Computed values

When ScIrPtZn (F-43m) is calculated with OFR2, the N(E) within ~0.4 eV of EF is 0.369 states/eV per atom.
When Co3Cu4Ni (Pm, No. 6) is calculated with DFT-r2SCAN, the N(E) within ~0.4 eV of EF is 0.686 states/eV per atom, the spin polarization near the Fermi level is -58.82 % and the maximum spin magnetic moment on a single atom is 1.913 Bohr magnetons.